First-principles data

Calculations on the hafnium iron selenide HfFeSe (F$\bar{4}$3m) with rSCAN yield a DOS(E$_F$) of 0.027 states/eV per atom.
Calculations on NbWS2Se2 (P-6m2) (on the lattice of ReWS2Se2) with PBE+D3(BJ) yield a DOS(E$_F$) of 0.913 states/eV per atom.
Calculations on AsPSiZn (R3m) (biaxially strained by -3% in the (0001) plane, cell otherwise fixed) with DFT-PBEsol yield a DOS(E$_F$) of 0.320 states/eV per atom and a ⟨v$_F$⟩ of 4.908 10⁵ m/s.
Calculations on cubic perovskite BaRuO3 (Pm-3m) with DFT-PBEsol yield a DOS(E$_F$) of 0.662 states/eV per atom, a spin polarization P close to the Fermi level of 4.24 % and a maximum spin magnetic moment on a single atom of 0.589 μB.
Calculations on GeNiPtSi (P2$_1$) ((100) biaxial strain, ε = +1%) with DFT-PBEsol yield a DOS(E$_F$) of 0.423 states/eV per atom, an energy relative to the unstrained structure of 0.984 meV atom⁻¹ and a mean in-plane stress (negative in compression) of 1.133 GPa.
Calculations on BiMg$_2$N$_4$Sb (I$\bar{4}$m2) with DFT-PBE yield a DOS(E$_F$) of 0.180 states/eV per atom.
Calculations on CSTl$_2$ (R$\bar{3}$m) with RPBE yield a DOS(E$_F$) of 0.537 states/eV per atom and a ⟨v$_F$⟩ of 5.994 10⁵ m/s.
Calculations on Sb (Pm-3m) with RPBE yield a DOS(E$_F$) of 0.503 states/eV per atom and a ⟨v$_F$⟩ of 15.73 10⁵ m/s.
Calculations on PtPdCo2Si4 (Pm) (-3% uniaxial strain along [010], other dimensions held) with optB88-vdW yield a DOS(E$_F$) of 0.279 states/eV per atom.
Calculations on the lanthanum silver oxide LaAgO$_2$ (P$\bar{6}$m2) with RPBE yield a DOS(E$_F$) of 0.024 states/eV per atom.
With DFT-PBE, we obtain for Co$_3$Ge$_2$Nb$_3$Si (P$\bar{6}$2m) a DOS(E$_F$) of 0.630 states/eV per atom and a spin polarization P close to the Fermi level of 16.94 %.
Calculations on TiMo (Cmmm) (at 12 GPa) with PBEsol+SOC yield a DOS(E$_F$) of 1.079 states/eV per atom and a ⟨v$_F$⟩ of 4.722 10⁵ m/s.